We ran r2SCAN+D4 on orthorhombic GeS (Pnma) (orbitals: Ge S) and found that its proportion of germanium p states at the bottom of the conduction band of a free-standing single layer is 78 %, its S s contribution to the monolayer conduction band minimum is 6 % and its proportion of sulfur p states at the bottom of the conduction band of a free-standing single layer is 8 %.